Simulation summary

rhombohedral Mn3Cu4Si in R-3m by r2SCAN → largest atomic moment 3.58 μB, magnetisation 0.00 T, size of the spin polarisation at Fermi level 0.00 %, lead of parallel spins over the best other order -125 meV per magnetic atom
rhombohedral Ba2CrRuO6 in R-3m by r2SCAN → formation energy -2.4 eV per atom
hexagonal LaY2P3 in P63/mcm by r2SCAN+rVV10 → net magnetic moment 0.0 μB per atom
NbO(PO4) in P41212, (201) surface by r2SCAN → surface energy 1.0 J/m²
orthorhombic Li5AsO in Pnma by HSE06 → computed band gap 2.3 eV
rhombohedral Fe3MoO6 in R-3 by r2SCAN+U → density 5.31 g/cm³
monoclinic Co3Pd9Te8 in C2 by r2SCAN → formation energy -0.2 eV per atom
monoclinic FeVO2(OH)2 in P21/m by r2SCAN+U → volume 9 Å³ per atom
Zn3BN3 in P31c by r2SCAN → formation energy -0.3 eV per atom
Mn2GeTaSe6 in P312 by r2SCAN+rVV10 (remark: the magnetic order is undecided) → largest atomic moment 4.41 μB, magnetisation 0.04 T, size of the spin polarisation at Fermi level 19 %, lead of parallel spins over the best other order -77 meV per magnetic atom
CuAl2Sn2P5 in C2 by r2SCAN+rVV10 → computed least direct gap 1.42 eV
VWCr2 in Pmma by r2SCAN → formation energy 0.0 eV per atom
rhombohedral Sc2Mg3Co3 in R-3m by r2SCAN → volume 18 Å³ per atom
monoclinic AlRuO4 in P2/c by r2SCAN+U → volume 10 Å³ per atom
orthorhombic VH in Cccm by r2SCAN → formation energy -0.3 eV per atom
SrSc2O4 in P21/m by r2SCAN → density 3.98 g/cm³, cohesive energy 6.64 eV/atom [experiment: SrSc2O4 (Pnma): density = 4.59 g/cm³]
Cs2Se in Fm-3m by AFQMC on cohesion (against r2SCAN) → correction by AFQMC to the cohesive energy 0.06 eV per atom
triclinic Na2RhSiSe5 in P-1, nonmagnetic calculation by r2SCAN+rVV10 → volume 24 Å³ per atom
BaCu3NbO5 in P-1 by r2SCAN → formation energy -1.8 eV per atom
orthorhombic Ga2HfTaN5 in Pca21 by r2SCAN → formation energy -1.1 eV per atom
tetragonal ordered Cd0.5Zn0.5Te in I-42d, light: sun, lifetime: 1, gap: HSE06, bands: semilocal by a photovoltaic cell's simulation (drift-diffusion, with HSE06's gap and AMSET on r2SCAN's bands) → cell efficiency in sunlight 18.8 %, open-circuit voltage in sunlight 0.99 V, short-circuit current per watt in sunlight 235 mA/W, fill factor in sunlight 81 %
triclinic LiSc2VN4 in P-1, nonmagnetic calculation by r2SCAN → computed band gap 0.7 eV
La3Zr5Ta2 in Pmc21 by r2SCAN → net magnetic moment 0.0 μB per atom
monoclinic LiReO4 in C2/m by r2SCAN → net magnetic moment 0.0 μB per atom
orthorhombic Y2FeNi9 in Immm by r2SCAN → net magnetic moment 0.5 μB per atom
tetragonal TcFe2P in I-4, double counting: fixed, bands: pbesol, kelvin: 600 by PBEsol+DMFT at 600 K with no U on the anions and a fixed double counting, paramagnetic → paramagnet's gap by DMFT 0.0 eV, mass enhancement by DMFT 2.40, electronic heat capacity coefficient γ by DMFT, per formula unit 33.7 mJ/(mol K²), paramagnet's largest lasting local moment along one axis by DMFT 1.12 μB, largest instantaneous local moment along one axis by DMFT 2.01 μB
triclinic Sr2MgAlN3 in P-1 by PET-MAD, harmonic, on a structure that the potential relaxed and DFT didn't → lowest optical phonon at Γ (negative if imaginary) by a learned potential 84 cm⁻¹, highest phonon at Γ without the LO shift by a learned potential 707 cm⁻¹, lowest phonon among the waves that double the cell (negative if imaginary) by a learned potential 57 cm⁻¹, most imaginary phonon (negative, or 0 if there is none) by a learned potential 0 cm⁻¹, top of the phonon spectrum by a learned potential 745 cm⁻¹, mean phonon frequency by a learned potential 339 cm⁻¹
orthorhombic Tl2Au4Se3 in Pmmn by optB86b-vdW → computed band gap 0.9 eV
orthorhombic Sr4O3 in Pmmm by r2SCAN → density 4.31 g/cm³, energy above competing phases 39 meV/atom, cohesive energy 4.75 eV/atom, states at Fermi level 0.18 per eV per atom
trigonal Rb3CaY3Te7 in P3m1, species: Te, start: crystal by BEEF-vdW → mass that the first step gives off as Te 39.4 %
triclinic Al2NbO5 in P-1 by r2SCAN → formation energy -3.0 eV per atom
monoclinic Cu2GaAl3P2Se4 in C2 by HSE06 → computed band gap 1.9 eV